According to DFT-LDA, half-Heusler ScNiBi (biaxially strained by -2.4% in the (001) plane) has a lowest optical phonon at the zone centre (negative if imaginary) of 188.0 cm⁻¹.